{"compound": "S3Sn2Te", "space_group": "Pmn2_1, #31", "method": "DFT (LDA)", "remark": "doubtful: it includes the strain energy of another functional's geometry", "formation energy [eV/atom]": -0.36}
{"compound": "C4MoNbTi2", "space_group": "P4mm, #99", "method": "OFR2", "formation energy [eV/atom]": -0.72}
{"compound": "BaSr4N2Se2", "space_group": "C2/m", "method": "DFT-HSE06", "formation energy [eV/atom]": -1.19}
{"compound": "CoMoNb2", "space_group": "P4/mmm, #123", "method": "DFT-HSE06", "formation energy [eV/atom]": -0.19}
{"compound": "Ni5Re", "space_group": "Cmmm, #65", "method": "DFT-HSE06", "formation energy [eV/atom]": 0.22}
{"compound": "FeNbTi2V2", "space_group": "C2/m, #12", "method": "DFT-HSE06", "formation energy [eV/atom]": 0.13}
{"compound": "CuRh", "space_group": "P4mm, #99", "method": "vdW-DF", "formation energy [eV/atom]": 0.05}
{"compound": "AgTe2", "space_group": "C2/c, #15", "method": "DFT-r2SCAN", "formation energy [eV/atom]": -0.01}